First-principles data

DFT (HSE06) predicts that MnWO₄ [P2/c] (start: HSE06) has an E_g (HSE06 starting point for G₀W₀) of 3.34 eV.